Calculated properties

formula & system & method & remark & result \\
\hline
In2O3 (amorphous) & one H2 molecule & rev-vdW-DF2 on r²SCAN+rVV10 geometries & not checked against measurements; a learned potential made the glass; for the intact gas, which may also react with the glass & binding energy at the deepest site in the host (free gas as zero, negative if bound, median across 5 cells) 0.47 eV \\
Zr2Al2O7 (amorphous) & one Kr atom & r²SCAN+rVV10 & not checked against measurements; a learned potential made the glass & binding energy at the deepest site in the host (free gas as zero, negative if bound, median across 5 cells) 1.93 eV; ZPE-corrected solution energy at the most stable site (relative to the free gas, negative if bound, median of 5 cells) 1.96 eV \\